Computed values

crystal  symmetry  theory  remark  excess enthalpy over a mechanical mixture of Immm BaFe2Ga5 and Immm BaCu2Ga5 [meV per atom]
Ba2FeCu3Ga10  Cm  DFT-r2SCAN  doubtful: it includes the strain energy of another functional's geometry  8.432
Ba2Fe3CuGa10  Cm, no. 8  DFT-r2SCAN  doubtful: it includes the strain energy of another functional's geometry  -5.015